L12 Ir3Hf | DFT-PBEsol | frequency of the lowest Γ-point optical mode (negative values denote imaginary frequencies) 135.8 1/cm
BaGeO3 in #38 | DFT-PBE | frequency of the lowest Γ-point optical mode (negative values denote imaginary frequencies) 94.13 1/cm
Ga3InN3Sb in #25 | PET-OMat-S (machine-learned potential) | frequency of the lowest Γ-point optical mode (negative values denote imaginary frequencies) 59.01 1/cm
CuPt-ordered InGaP2 in R3m, +1.5% biaxial strain in the (0001) plane, other dimensions held | MACE-MPA-0+D3(BJ) (machine-learned potential) | frequency of the lowest Γ-point optical mode (negative values denote imaginary frequencies) 67.34 1/cm
NiNa2O2 in #139 | DFT-PBEsol (remark: not the ground state) | frequency of the lowest Γ-point optical mode (negative values denote imaginary frequencies) 136.2 1/cm
SnPbSe2 in #166 | DFT-PBE | frequency of the lowest Γ-point optical mode (negative values denote imaginary frequencies) 12.41 1/cm
Ni4Pt2FeMn in #47 | PET-OMat-S (machine-learned potential) | frequency of the lowest Γ-point optical mode (negative values denote imaginary frequencies) 99.54 1/cm
In4P2AsSb in #115, -0.75% isotropic strain within the (001) plane | MACE-MPA-0 (machine-learned potential) | frequency of the lowest Γ-point optical mode (negative values denote imaginary frequencies) 45.20 1/cm